At the r²SCAN level, BeCm2TiO6 [R3] shows a max. atomic moment of 6.42 μB, a magnetisation μ0M of 0.00 T and an energy of the lowest non-ferromagnetic order relative to the ferromagnetic state of -7 meV per magnetic atom.
According to r²SCAN+U, CrSnF4 [I4/mcm] (remark: the magnetic order is undecided) has a max. atomic moment of 3.07 μB, a magnetisation μ0M of 0.53 T and an energy of the lowest non-ferromagnetic order relative to the ferromagnetic state of 0.0 meV per magnetic atom.
According to r²SCAN+rVV10, Rb2Mn3Te4 [Ibam] has a max. atomic moment of 4.30 μB, a magnetisation μ0M of 0.00 T and an energy of the lowest non-ferromagnetic order relative to the ferromagnetic state of -223 meV per magnetic atom.
According to r²SCAN+U, AgMoF8 [P6_3] has a max. atomic moment of 0.37 μB, a magnetisation μ0M of 0.00 T and an energy of the lowest non-ferromagnetic order relative to the ferromagnetic state of -48 meV per magnetic atom.